Computed values

Pd2SbTe3 in P-3, #147, Sn incorporated on the Sb sublattice, substituted fraction x = 1/6 / HSE06 / substitution energy -0.19 eV
CsRb2Ag3Sb2 in R-3m, #166 / PBEsol+D3 / volume 32.1 Å³ per atom
Hf4VC5, thin film exposing the (001) face, thickness ≈ 11 Å, indexed as {100} in the underlying cubic cell, Si substituted for the outermost C / PBEsol / work function 4.32 eV
IrRhCo2 in I-4m2 / r2SCAN / density of states within about 0.4 eV of the Fermi level 1.113 states/eV per atom / spin polarisation near the Fermi level -14.70 % / largest spin moment on one atom 1.980 μB
La3CoBi in I4/mcm, (100) surface, 14.9 Å film / MACE-MPA-0 (machine-learned potential) (remark: doubtful) / surface energy 0.68 J/m²
Pd8PtTe6 in P1, far pair / HISS / density of states within about 0.4 eV of the Fermi level 0.411 states/eV per atom
Cs5F4Cl in C2/m, (100) surface, 12.5 Å film / HISS / ionization potential 5.94 eV
SbGaTe3 in P-1, neutral Ga-on-Te antisite (site 3 of 3), 30-atom cell, from the pure elements / HSE06+D3(BJ) (remark: doubtful: it includes the strain energy of another functional's geometry) / formation energy 0.90 eV
Ta2NbWC3 in R3m / optPBE-vdW / density of states within about 0.2 eV of the Fermi level 0.358 states/eV per atom
CsNa5Bi2 in P3m1, (11-20) surface, 5.4 Å film / N12-SX / electron affinity 1.94 eV
V12Ga3Sn in Pmmm, #47, neutral missing Ga atom (site 1 of 2), supercell size: 32 atoms / HSE06 / density of states within about 0.4 eV of the Fermi level 0.855 states/eV per atom
Ta2O5 (tantala) in Pmmn, #59, Al incorporated on the Ta sublattice, 25% Al substitution / WC / net spin moment of the cell 2.001 μB / largest spin moment on one atom 0.616 μB
rock-salt lead(II) selenide in Fm-3m, #225, N incorporated on the Se sublattice, substituted fraction x = 1/16 / r2SCAN / substitution energy 3.95 eV
ordered PtS0.5Se1.5, Sb incorporated on the Se sublattice (site 5 of 6) in a sheet, 8.33% Sb substitution / PBEsol / density of states within about 0.4 eV of the Fermi level 0.427 states/eV per atom
IrPtPd2Ge4 in Pm, #6 / PET-OMAD-S (machine-learned potential) / bulk modulus 155 GPa
ZrTiSi, thin film exposing the (001) face, roughly 7 angstroms thick, using the ordered phase's crystallographic axes, outermost zirconium atoms replaced by niobium / WC / density of states within about 0.2 eV of the Fermi level 0.947 states/eV per atom
Hg3Zn3S4Se2 in Pmm2, #25, As incorporated on the S sublattice (site 1 of 4), substituted fraction x = 1/8 / r2SCAN / lattice constant a 4.005 Å / lattice constant b 4.049 Å / lattice constant c 17.65 Å / mean distance from the doped site to its 4 nearest neighbours 2.409 Å / change in volume per atom 0.944 %
LiNbO3-type MgTiO3 in R3c, As substituting for Ti, 1 in 8 / PBEsol (remark: doubtful: two programs disagree under PBEsol) / net spin moment of the cell 0.481 μB
PtPd2Ni4(11-20) surface in R3m, #160, slab thickness = 6.6 Å / EAM (force field) / surface energy 2.01 J/m²
ordered Mg0.5Zn0.5Ga2O4 in C2/m, #12, neutral native O interstitial, supercell size: 28 atoms / LDA / theoretical widest gap near the Fermi level 1.718 eV / theoretical gap between filled and empty levels 1.718 eV [observed: undoped Mg0.5Zn0.5Ga2O4 (alloy, spinel, Fd-3m): optical gap 4.75 eV (single crystal, 298 K, direct, from α² extrapolation, optical absorption)]
Hf2Au2In in P42/mnm / PBEsol / theoretical band gap 0.00 eV
ordered In2.5Ga0.5S4 in I-4, #82, neutral interstitial H, supercell size: 28 atoms / r2SCAN / density of states within about 0.4 eV of the Fermi level 0.217 states/eV per atom
Rb2LaBiSe4 in P2/m / HSE06 / theoretical widest gap near the Fermi level 2.345 eV / theoretical gap between filled and empty levels 2.345 eV
tetragonal Sr2CoMoO6 / r2SCAN+rVV10 / density of states within about 0.4 eV of the Fermi level 0.188 states/eV per atom / spin polarisation near the Fermi level -97.19 % / largest spin moment on one atom 2.690 μB
YSc4AlN6 in Pmm2, #25, neutral missing Y atom, supercell size: 48 atoms / N12 (remark: doubtful: the moment doesn't fit the electron count, so bands are partly filled on this k-mesh) / net spin moment of the cell 1.393 μB / largest spin moment on one atom 0.296 μB
Sn2HfSiO6 in R3, #146 / HSEsol / theoretical smallest direct gap 4.088 eV
YScSi in I4/mmm / PBEsol / volume 22.1 Å³ per atom
TaW2B4 in Immm, #71 / PBEsol (remark: doubtful: it relaxed to a cell whose proportions differ from the given one's by over 8%) / theoretical band gap 0.00 eV
InGaAl2N4 in I-42m, neutral Ga vacancy, 32-atom cell / DD-RSH-CAM / theoretical gap between filled and empty levels 1.170 eV / net spin moment of the cell 3 μB / largest spin moment on one atom 0.534 μB
ordered W0.75Mo0.25(100) surface in I4/mmm, #139, slab thickness = 8.9 Å / PBEsol / surface energy 3.46 J/m²
YbCuAs2 in P4/nmm, (100) surface, 5.8 Å film / HSE06 (remark: doubtful) / work function 4.68 eV
Ti4NbCN4 in R-3m, #166, neutral missing Ti atom (next to 6 N), 40-site supercell, all Δμ = 0 relative to the elemental phases / r2SCAN+SOC (remark: doubtful: it includes the strain energy of another functional's geometry) / formation energy 3.29 eV